Calculated properties

wurtzite gallium nitride, W_i, charge +3, spin 1/2, about Cs symmetry, nucleus: W with 5 N at 1.97 to 2.49 Å and 1 Ga at 2.40 Å, part of the defect and with the most spin by DFT-HSE06 (remark: transition-metal guests' couplings missed their lab check; much of the isotropic part may be the PAW potential's error; the PAW potential made test molecules' isotropic parts too large; the orbital term is left out, and may be large; the isotropic part lacks core polarization; in a test radical the isotropic part was over 25% off the all-electron value) -> isotropic ¹⁸³W hyperfine coupling a -157 MHz